DFT results

With r²SCAN, we obtain for Zr36Ni11BiN12 in #25 an orientationally averaged coefficient of linear thermal expansion α_L at room temperature from fully quasiharmonic r²SCAN calculations of 7.6 ppm/°C and a percentage of the positive CTE contribution offset by negative-Grüneisen modes at room temperature (r2SCAN) of 0.00 %.

With HSE, we obtain for K3Cu3Nb2O2Te6 in I213 a calculated band gap of 2.00 eV.

Calculations on Li2AgSbS4 in #121 with r²SCAN yield a D_calc of 3.45 g cm⁻³, a decomposition energy ΔE_d (compound minus competing phases) of 0 meV atom⁻¹ and an energy of cohesion of 3.26 eV/atom.

Calculations on YPb2Sn in Cmcm with r²SCAN yield an E_form of -0.40 eV/atom.

Calculations on SrCa3Hf4O12 in #6 with HSE yield a calculated band gap of 6.07 eV.

With r2SCAN+rVV10, we obtain for La4PtGa3 in #25 an average volume per atom of 26.7 A^3/atom.

With HSEsol, we obtain for BaCd18Zn17Se36 in #121 an E_form of -0.81 eV/atom.

With r²SCAN, we obtain for BaLaAlTiO6 in #47 an E_form of -3.47 eV/atom.

Calculations on the (012) surface of Li3LaAs2 in Pmn21 with r²SCAN yield a surface energy γ of 0.70 J m⁻².

With the study of a defect (r2SCAN+rVV10, against HSE06's band edges), we obtain for the O_N defect in ZnGaGeN3 in #9 an E_f(defect) at E_F = (E_V + E_C)/2 for the most favorable chemical potentials of -0.08 eV.

With HSE06+D3, we obtain for TlIn3O3(OH)5F in Pmn21 a calculated band gap of 2.52 eV.

Calculations on In2HfI6 in P21/c with r2SCAN+rVV10 yield a shear modulus of 6 GPa and a Young's modulus of 15 GPa.

Calculations on Sr13YCu27PdO28 in #1 with B3LYP yield a decomposition energy ΔE_d (compound minus competing phases) of 27 meV atom⁻¹.

Calculations on Ba4Zr3TiO12 in #107 with a fit to the RPA's screening (on r2SCAN's bands) yield an inverse range of the dielectric screening of 1.41 Å⁻¹.

Calculations on LiGe10MoTe8Se4 in P3m1 with r2SCAN+rVV10 yield a D_calc of 5.92 g cm⁻³.

With GGA-PBEsol, we obtain for Ti2AuC MAX phase a calculated band gap of 0.00 eV.